Simulation summary

the reaction MoO2Cl2* → MoO2Cl* + Cl* on Mo(321) precovered with 7.2 CH3 per nm², 1.11 nm² cell by harmonic transition-state theory on r²SCAN+rVV10//rev-vdW-DF2 (remark: the same calculation in rev-vdW-DF2 missed its lab check on clean surfaces' barriers; the layer rearranges into a higher form than its reference, and a lower one may exist; the barrier may be too high, as the path starts above the reactants' lowest state; the search may have missed a lower arrangement of the layer; no saddle was found on the path; may be too fast, as any rise to the separated fragments isn't counted) -> log₁₀ of the forward rate constant k_f (s⁻¹) at 200 °C 8.7, log₁₀ of the forward rate constant k_f (s⁻¹) at 300 °C 9.7, log₁₀ of the forward rate constant k_f (s⁻¹) at 400 °C 10.3
loss of one H atom from adsorbed Hf(NH2)Cl2 to the Hf/N-terminated HfN(100) surface, leaving Hf(NH)Cl2* and H* by harmonic transition-state theory on RPBE//rev-vdW-DF2 (remark: the barrier may be too low, as DFT didn't follow the whole path) -> log₁₀ of the forward rate constant k_f (s⁻¹) at 200 °C 7.1, log₁₀ of the forward rate constant k_f (s⁻¹) at 300 °C 8.1, log₁₀ of the forward rate constant k_f (s⁻¹) at 400 °C 8.8, lg(k_rev/s⁻¹) at 300 °C, site-normalised, unit coverages 2.7